Calculated properties

BN [No. 216], B on the N site, charge 0, spin 1, about Cs symmetry, nucleus: B with 4 N at 1.56 to 1.57 Å, 3.97 Å from the atom with the most spin, mean of 4 alike
functional: r2SCAN on HSE06 geometries
remark: the ground state is unsure
nuclear quadrupole coupling constant of ¹¹B: 0.14 MHz
Voronoi spin population of the atom: 0.014 electrons